DFT results

wurtzite-derived orthorhombic zinc tin nitride in Pna2_1 was studied in r2SCAN meta-GGA, where its formation energy per atom equals -0.09 eV atom⁻¹.
A neutral N vacancy in Na2B5C2N3 in C2 was studied in r2SCAN meta-GGA, where its change in net magnetic moment per vacancy equals 1 μ_B.
The (100) surface of WNi9Zn2 in I4/mmm was studied in r2SCAN meta-GGA, where its E_surf equals 2.41 J/m².
CuMnVO4 in Cmcm was studied in r2SCAN+U, where its ρ equals 4.79 g/cm³ and its energy relative to competing phases equals 25 meV per atom.
Within r2SCAN+U, triclinic beryllium vanadium oxide BeV2O6 in P-1 is found to have a cell volume per atom of 15.7 A^3/atom.
CaMg3(TeO3)4 in P-1 was studied in r2SCAN meta-GGA, where its formation energy per atom equals -1.90 eV atom⁻¹.
orthorhombic strontium calcium titanium oxide SrCaTiO4 in Pbcm was studied in HSE06 hybrid DFT, where its theoretical energy band gap equals 3.59 eV.
Within r2SCAN meta-GGA, tetragonal ZnAl2GeAs4 in P-42m is found to have a bulk elastic modulus of 73 GPa.
The (010) facet of orthorhombic Sc2SeS2 in Immm was studied in r2SCAN meta-GGA, where its E_surf equals 0.45 J/m².
monoclinic Tl2Si2O7 in C2/m was studied in HSE06 hybrid DFT, where its theoretical energy band gap equals 2.68 eV.
Within HSE06 hybrid DFT, ZnAl2SiAs4 in I-42m is found to have a total magnetic moment per atom of 0.00 μB per atom.
Within PBE0, monoclinic scandium iridium oxide Sc5Ir2O12 in C2/m is found to have a maximum on-site magnetic moment of 0.21 μ_B, a μ0M of 0.00 T and an E(lowest non-FM order) − E(FM) of -2 meV per magnetic atom.
Within r2SCAN meta-GGA, the (-311) surface of NiHf15O32 in P1 (no spin) is found to have an E_surf of 1.32 J/m².
Within r2SCAN meta-GGA, tetragonal Mg23ZnSb4As4N8 in P4/mmm is found to have a cell volume per atom of 15.6 A^3/atom.
Within r2SCAN meta-GGA, the (0001) facet of trigonal Ni-Pt compound NiPt3 in P-3m1 (slab: large) is found to have a H2O adsorption energy (r2SCAN) of -0.34 eV, a NH3 adsorption energy (r2SCAN) of -1.09 eV and a ΔEad(H2O) − ΔEad(NH3) from DFT with r²SCAN of 0.75 eV.
The neutral Te vacancy in orthorhombic KSrCaYTe4 in Imma (Te-rich) was studied in r2SCAN+rVV10, where its formation energy E_f equals 4.56 eV.